First-principles data

a-InGaZnO4 at a low density of 5.53 g/cm³, O atom (bonded to 1 In, 1 Ga and 2 Zn at 1.86 to 2.34 Å), no defects, quench #7 | HSE06 on r²SCAN geometries (remark: such values missed their lab check; a learned potential made the glass) | ¹⁷O quadrupolar coupling constant C_Q: 1.26 MHz